Calculated properties

- ordered GeSe0.25S0.75 (space group P1): LDA (remark: doubtful: it includes the strain energy of another functional's geometry) energy relative to the Cm order -0.952 meV/atom